Calculated properties

Q: What does r2SCAN+rVV10 give for germanium-silicon-arsenic-tellurium glass (11 at.% Ge, 11 at.% Si, 30 at.% As and 48 at.% Te) (remark: a learned potential made the glass)?
A: The harmonic phonon specific heat at 500 K is 0.258 J/(g K) and the harmonic phonon specific heat at 600 K is 0.259 J/(g K).